With HSE06, we obtain for the (001) surface of Ta8Pt (Fmmm) (6.8 Å film) (remark: doubtful: it includes the strain energy of another functional's geometry) a surface energy of 3.1 J m⁻². With AM05+SOC, we obtain for Sn2CoCe4La2 (Amm2) a D(E) averaged from about 0.4 eV below to about 0.4 eV above E_F of 3.155 states/eV per atom, a maximum local spin moment of 0.487 μB and a max. abs. orbital moment on a single atom of 0.403 μB. Calculations on a Se_{Sn}⁰ center in SnSc4C2Se (P-6m2) (32 atoms per supercell) with PBEsol yield a D(E) averaged from about 0.4 eV below to about 0.4 eV above E_F of 0.249 states/eV per atom. With AK13, we obtain for a Ta_{Mo} center in cesium scandium double molybdate (P-3m1) (1 of 6 replaced) a net spin magnetisation per cell of 1 μB and a maximum local spin moment of 0.468 μB. With r²SCAN, we obtain for a Si_{Sn} center in SnPSe3 (P2_1/c) (1 of 8 replaced) a unit cell dimension a of 7.203 Å, a lattice parameter b of 7.749 Å, a c-axis length of 12.13 Å, a ⟨d_NN⟩ (dopant site, 10-fold coordination) of 3.276 Å and a volume change per atom of 0.329 %. With r²SCAN+D3(BJ)-ATM, we obtain for a V_{Ru}⁰ center (site 1 of 3) in Al4CuRu3 (P4/mmm) (32 atoms per supercell, pure elements as reference) an E_f of 1.6 eV. With PBEsol, we obtain for Lu substituting for Nb in Cu3Nb2O8 (P-1) (1 in 4) (remark: not the ground state; doubtful: two programs disagree under PBEsol) a D(E) averaged from about 0.4 eV below to about 0.4 eV above E_F of 0.324 states/eV per atom, a spin polarization near the Fermi level of -11.00 % and a net spin magnetisation per cell of 1.991 μB. Calculations on Cu2NiCo (P3m1) with PBEsol yield a softest optical mode frequency at q = 0 (negative if unstable) of 91.86 cm⁻¹. With MGGAC, we obtain for a W_{Se} center (site 1 of 2) in γ-gallium monoselenide (R3m) (1 of 14 replaced) a net spin magnetisation per cell of 1.993 μB and a maximum local spin moment of 1.637 μB. Calculations on a Cu_{Pt} center (13-fold site) in PdPt2Ge (Fmmm) (1 of 16 replaced) with r²SCAN yield a substitutional energy of 0.2 eV. Calculations on Sn2AuRh (P-3m1) with PET-OMAD-S (machine-learned potential) yield a bulk modulus K of 111 GPa. With LDA, we obtain for Zr substituting for Ti (14-fold site) in Ti6Ga2C (P-62m) (1 in 18) a D(E) averaged from about 0.4 eV below to about 0.4 eV above E_F of 0.965 states/eV per atom. Calculations on an Y_{Sr} center in ZnSrSb2 (P4/nmm) (1 of 8 replaced) with optB88-vdW (remark: doubtful) yield a D(E) averaged from about 0.4 eV below to about 0.4 eV above E_F of 0.183 states/eV per atom. With sX-LDA, we obtain for the (010) surface of SrH2PbO2Br2 (Cm) (8.1 Å film) an EA of 2.4 eV. Calculations on ZnPt4Co(110) surface (P4/mmm) (d_slab = 5.8 Å) with r²SCAN yield a net spin moment of 0.5 Bohr magnetons per atom. Calculations on Hf2NiC (Cmcm) with PBEsol (remark: without LO-TO splitting) yield a highest Γ-point phonon frequency of 629 cm⁻¹. Calculations on Sn2Sr3O7 (Cmcm) with GLLB-SC yield a calculated widest DOS gap near the Fermi level E_F of 4.816 eV and a calculated HOMO-LUMO gap of 4.816 eV. Calculations on PbAg2Br4(110) surface (C2/m) (d_slab = 12.7 Å) with HSE06 yield an ionisation energy of 6.9 eV. With PET-OMat-S (machine-learned potential), we obtain for Zn4Pd2Ba3(001) surface (C2/m) (d_slab = 8.8 Å) a surface energy of 0.3 J m⁻². With r²SCAN, we obtain for Sn2NiAuPd (P3m1) a D(E) averaged from about 0.2 eV below to about 0.2 eV above E_F of 0.355 states/eV per atom. With r²SCAN+rVV10, we obtain for TaRuGe (P-6m2) (remark: doubtful: it includes the strain energy of another functional's geometry) a ΔH_f of -0.4 eV/atom. Calculations on CuPt3Co2(101) surface (P4/mmm) (d_slab = 5.2 Å) with AM05 yield a net spin moment of 0.8 Bohr magnetons per atom. With r²SCAN+D3(BJ), we obtain for a Cl_{O} center (site 1 of 3) in IrS2O8 (C2/m) (1 of 24 replaced) a lattice parameter b of 7.728 Å, a c-axis length of 4.647 Å, an average distance from the dopant site to its nearest neighbor of 2.107 Å and a volume change per atom of 6.984 %. With r²SCAN, we obtain for Cd3Mg2Te5 (Cm) a unit cell dimension a of 15.30 Å, a lattice parameter b of 4.618 Å and a c-axis length of 11.28 Å. With r²SCANh, we obtain for Cu2As2ClF9 (P1) (middle pair) (remark: not the ground state; doubtful) a calculated widest DOS gap near the Fermi level E_F of 2.678 eV. Calculations on Mo5Nb6Ge(001) surface (Immm) (d_slab = 6.8 Å) with HSE06 (remark: doubtful: it includes the strain energy of another functional's geometry) yield a surface energy of 3.2 J m⁻². Calculations on a neutral Mg interstitial in Mg2OS (Pmmn) (32-atom cell) with OFR2 (remark: doubtful: the moment doesn't fit the electron count, so bands are partly filled on this k-mesh) yield a net spin magnetisation per cell of 0.741 μB and a maximum local spin moment of 0.112 μB. With r²SCAN, we obtain for a Xe_{i}⁰ center in OsPbBaO6 (P312) (27 atoms per supercell) a calculated widest DOS gap near the Fermi level E_F of 0.921 eV and a calculated HOMO-LUMO gap of 0.501 eV. With HISS, we obtain for Zn2MgTe3(110) surface (C222_1) (d_slab = 11.8 Å) (remark: doubtful: it includes the strain energy of another functional's geometry) a surface energy of 0.5 J m⁻². Calculations on a sheet of titanium disulphide (P6_3mc) (1-layer) with rVV10 yield an ionisation energy of 6.0 eV. With rev-vdW-DF2, we obtain for a sheet of TiHf2S6 (P-31m) (2 layers) a cleavage energy E_cl of 0.3 J m⁻². With BLYP, we obtain for Al2NiLu(001) surface (Cmcm) (d_slab = 10.2 Å) a D(E) averaged from about 0.2 eV below to about 0.2 eV above E_F of 0.616 states/eV per atom.